formula & system & functional & remark & log10(r$_{net}$ / s⁻¹) per site at 150 °C, competing reactions neglected & log10(r$_{net}$ / s⁻¹) per site at 250 °C, competing reactions neglected & log10(r$_{net}$ / s⁻¹) per site at 350 °C, competing reactions neglected & log10(r$_{net}$ / s⁻¹) per site at 450 °C, competing reactions neglected \\
\hline
amorphous SiO2 with 4.1 OH per nm² & reaction O-H* + HfCp2Me2 → O-Hf(C5H5)Me2* + CpH (HfCp2Me2 = bis(cyclopentadienyl)dimethylhafnium), 1.45 nm² cell, gas at 10 Pa & transition-state theory on optB88-vdW//r2SCAN+rVV10 & r2SCAN+rVV10 missed its lab check on sticking probabilities; one patch of a glass that a learned potential made; the saddle may be that of another motion; the slab has a lower form; with estimated vibrations & -6.5 & -4.2 & -3.8 & -3.5 \\